DFT results

A sheet of HfZr3Se8 (P-3m1) (2 layers) was studied in LDA, where its E_vac − E_VBM equals 5.7 eV.
Within PBE, substitutional As on the Se site (site 4 of 4) in Cd7HgSe6Te2 (Amm2) (1-in-12 replacement) (remark: doubtful: it includes the strain energy of another functional's geometry) is found to have a substitutional energy of 1.9 eV.
A neutral Te-site vacancy (site 3 of 5) in a sheet of Bi2Sb2SeTe5 (calculated in a cell of 20 atoms) was studied in RPBE (remark: doubtful), where its total spin magnetic moment of the cell equals 0.047 Bohr magnetons.
Ti3TaNb2C6 (P2/m) was studied in AM05, where its density of states within about 0.4 eV of the Fermi energy equals 0.302 states/eV per atom.
Within PBE0@PBE, a sheet of InGaSe2 (P-3m1) (3 layers) is found to have a calculated direct band gap of 2.098 eV.
Within PBE, ZrTiN (Pmn21) is found to have a softest optical mode frequency at q = 0 (negative if unstable) of 58.28 cm⁻¹.
YBi2O4Br (P4/mmm) was studied in HSE06, where its calculated bandgap energy equals 2.4 eV.
When bulk RbCl (rocksalt, Fm-3m) is measured, the band gap is 8.2 eV (80 K, direct, Γ15(3/2)-Γ1 interband threshold, optical absorption). Within PBEsol+D3, the (1 1 0) face of rubidium chloride (RbCl) (Pm-3m) (slab thickness = 16.5 Å) is found to have a calculated bandgap energy of 4.7 eV.
Mg substituting for Ti in TiNbGe4 (C2) (1 in 5) was studied in PBE, where its density of states within about 0.4 eV of the Fermi energy equals 0.476 states/eV per atom.
Within PBEsol, the (0001) surface of alpha-Al2O3 (R-3c) (10.8 Å film) is found to have a mean NN distance of 1.810 Å, a film thickness (nucleus to nucleus) of 8.889 Å and a closest atom–atom distance of 1.700 Å.
Within PBE, a neutral Al-site vacancy in rhombohedral aluminum fluoride (calculated in a cell of 32 atoms) is found to have a total spin magnetic moment of the cell of 3 Bohr magnetons and a maximum local spin moment of 0.387 Bohr magnetons.
Within LDA, a sheet of HfZr2TiSe8 (P2/m) (1 layer) is found to have a calculated bandgap energy of 0.2 eV.